{"formula": "clean platinum (111) surface", "case": "3-hexyne adsorbed, lateral cell area: 1.07 nm²", "xc": "r²SCAN+rVV10", "remark": "its electronic state is in doubt", "closest approach of the molecule's C to any surface Pt atom [Å]": 2.01, "largest relative increase in intramolecular C–C bond length on adsorption [%]": 16, "net charge of the adsorbed molecule by Bader charge analysis [e]": 0.02}